Simulation summary

- clean m-HfO$_2$($\bar{1}$11), surface Hf atom (bonded to 7 O, and to S of the adsorbate; 1.5 Å below the adsorbate-free surface's top heavy atom) beside reacted MeSH (split into CH3S (on Hf) and H (on O)), coverage 0.76 × 10¹⁴ cm⁻²: r2SCAN ΔSCF on r2SCAN+rVV10 geometries (remark: its lab check passed, but had no case like this; other products may be lower; less sure for a transition metal in a compound) Hf 4f7/2 chemical shift referenced to the substrate's own Hf 4f7/2 line 0.09 eV, Hf 4f7/2 initial-state shift vs. the substrate line 0.08 eV, core-hole screening contribution to the Hf 4f7/2 BE shift relative to the substrate signal 0.01 eV